Formula & Space group & Case & Theory & Result \\
\hline
stannite Cu2MnSnSe4 & - & Sb atom occupying a Sn lattice site (Sb_Sn), 1 in 4 & PBEsol+DMFT & highest long-lived on-site d-electron moment in the paramagnetic (PM) phase 4.456 μ_B; max. instantaneous d moment 4.502 μ_B \\
Zr2MnIr2NiAl2 & P-4m2 & - & PBEsol+DMFT & highest long-lived on-site d-electron moment in the paramagnetic (PM) phase 0.793 μ_B; max. instantaneous d moment 2.042 μ_B \\
TiAu3Zn3 & R-3, no. 148 & - & PBEsol+DMFT & highest long-lived on-site d-electron moment in the paramagnetic (PM) phase 0.649 μ_B; max. instantaneous d moment 1.783 μ_B; quasiparticle mass enhancement 1/Z 1.473 \\
TaCoAl2 & P4/mmm & (110) surface, 8.0 Å film & PBEsol+DMFT & highest long-lived on-site d-electron moment in the paramagnetic (PM) phase 0.521 μ_B; max. instantaneous d moment 1.423 μ_B; quasiparticle mass enhancement 1/Z 1.521 \\
VNbW2O10 & P4mm, no. 99 & - & PBEsol+DMFT & highest long-lived on-site d-electron moment in the paramagnetic (PM) phase 0.818 μ_B; max. instantaneous d moment 1.575 μ_B \\
Ti2IrCo & R-3m, no. 166 & Ta atom occupying a Ti lattice site (Ta_Ti), 1 in 16 & PBEsol+DMFT & highest long-lived on-site d-electron moment in the paramagnetic (PM) phase 0.856 μ_B; max. instantaneous d moment 1.601 μ_B \\
SrCuO6I & P312, no. 149 & - & PBEsol+DMFT & highest long-lived on-site d-electron moment in the paramagnetic (PM) phase 1.564 μ_B; max. instantaneous d moment 1.657 μ_B \\
TaNb5Te8 & Pm, no. 6 & - & PBEsol+DMFT & highest long-lived on-site d-electron moment in the paramagnetic (PM) phase 0.125 μ_B; max. instantaneous d moment 1.727 μ_B; quasiparticle mass enhancement 1/Z 1.097 \\
ScTaCr4 & F-43m, no. 216 & neutral vacant Sc site (Vac_Sc), 24-atom cell & PBEsol+DMFT & highest long-lived on-site d-electron moment in the paramagnetic (PM) phase 0.211 μ_B; max. instantaneous d moment 2.047 μ_B \\
Fe2Co2Pd & - & (101) film, about 11 Å thick (on the ordered crystal's own axes), with Ir for the outermost Co & PBEsol+DMFT & highest long-lived on-site d-electron moment in the paramagnetic (PM) phase 2.751 μ_B; max. instantaneous d moment 2.911 μ_B \\
TiCuAl6 & Cmmm, no. 65 & - & PBEsol+DMFT & highest long-lived on-site d-electron moment in the paramagnetic (PM) phase 0.163 μ_B; max. instantaneous d moment 1.680 μ_B \\
Fe3Si & Fm-3m & Bi substituting for Fe (next to 8 Fe), 1 in 24 & PBEsol+DMFT & highest long-lived on-site d-electron moment in the paramagnetic (PM) phase 2.413 μ_B; max. instantaneous d moment 2.658 μ_B \\
Zr3CrO & Cmcm, no. 63 & - & PBEsol+DMFT & highest long-lived on-site d-electron moment in the paramagnetic (PM) phase 0.673 μ_B; max. instantaneous d moment 2.178 μ_B; quasiparticle mass enhancement 1/Z 1.253 \\
Cr2GaN(11-20) slab & R3m, no. 160 & 5.7 Å film & PBEsol+DMFT & highest long-lived on-site d-electron moment in the paramagnetic (PM) phase 2.876 μ_B; max. instantaneous d moment 3.254 μ_B \\
NiFe & - & (110) film, about 10 Å thick ({110} on the underlying cubic axes), with Mo for the outermost Fe & PBEsol+DMFT & highest long-lived on-site d-electron moment in the paramagnetic (PM) phase 1.975 μ_B; max. instantaneous d moment 2.453 μ_B \\
ZrRhAl5 & P4/mmm & Zn substituting for Al (12-fold site), 5% Zn & PBEsol+DMFT & highest long-lived on-site d-electron moment in the paramagnetic (PM) phase 0.000 μ_B; max. instantaneous d moment 1.078 μ_B \\
Fe2ZnAl(100) slab & I-4m2, no. 119 & 3.6 Å film & PBEsol+DMFT & highest long-lived on-site d-electron moment in the paramagnetic (PM) phase 1.718 μ_B; max. instantaneous d moment 2.286 μ_B; quasiparticle mass enhancement 1/Z 3.704 \\
GeSe2 & I-42d, no. 122 & Pd atom occupying a Ge lattice site (Pd_Ge), 1 in 16 & PBEsol+DMFT & highest long-lived on-site d-electron moment in the paramagnetic (PM) phase 0.153 μ_B; max. instantaneous d moment 0.836 μ_B \\
tau-MnAl & P4/mmm, no. 123 & - & PBEsol+DMFT & highest long-lived on-site d-electron moment in the paramagnetic (PM) phase 2.495 μ_B; max. instantaneous d moment 2.922 μ_B \\
MoSi7C8 & I-4m2, no. 119 & B atom occupying a Si lattice site (B_Si) (site 1 of 2), 1 in 14 & PBEsol+DMFT & highest long-lived on-site d-electron moment in the paramagnetic (PM) phase 0.928 μ_B; max. instantaneous d moment 1.919 μ_B \\
V3S4 & P63/m & B substituting for S (6-fold site), 1 in 16 & PBEsol+DMFT & highest long-lived on-site d-electron moment in the paramagnetic (PM) phase 0.711 μ_B; max. instantaneous d moment 1.985 μ_B \\
Y3RuIn3Ge2 & P-62m & (10-10) surface, 6.3 Å film & PBEsol+DMFT & highest long-lived on-site d-electron moment in the paramagnetic (PM) phase 0.122 μ_B; max. instantaneous d moment 1.472 μ_B; quasiparticle mass enhancement 1/Z 1.044 \\
Fe3PtNi4 & R-3m, no. 166 & - & PBEsol+DMFT & highest long-lived on-site d-electron moment in the paramagnetic (PM) phase 2.364 μ_B; max. instantaneous d moment 2.659 μ_B \\
Co7Cu & R-3m, no. 166 & - & PBEsol+DMFT & highest long-lived on-site d-electron moment in the paramagnetic (PM) phase 0.826 μ_B; max. instantaneous d moment 1.624 μ_B \\